We ran OFR2 on TiMo3S4Te4 (P3m1) (-1% uniaxial strain along [11-20]) and found that its density of electronic states g(E) within roughly 0.4 eV on either side of the Fermi level is 0.341 states/eV per atom.

When Ba2CaGaO (P4/mmm, #123) is calculated with WC, the density of electronic states g(E) within roughly 0.4 eV on either side of the Fermi level is 0.528 states/eV per atom and the highest phonon frequency at q = 0 for the cell used in the calculation is 420.1 cm⁻¹.